{"compound": "famatinite Cu3SbS4", "space_group": "I-42m", "system": "In substituting for Cu (site 2 of 2), 1 in 12", "method": "PBEsol", "substitution energy [eV]": 0.0}
{"compound": "α-VSr2O4", "method": "HSE06", "largest atomic spin magnetic moment [μ_B]": 0.944}